DFT results

According to SevenNet-0 (machine-learned potential), a substitutional oxygen impurity at the nitrogen site (ON) in Ti₅C₄N [R3̄m, No. 166] (1 out of 4) has a substitution energy of -1.89 eV.
At the DFT-r2SCAN level, a substitutional lutetium impurity at the scandium site (LuSc) (next to 8 Mg and 6 Sc) in CaMg₅Sc₄ [P4/mmm, No. 123] (1 out of 16) shows a substitution energy of 0.02 eV.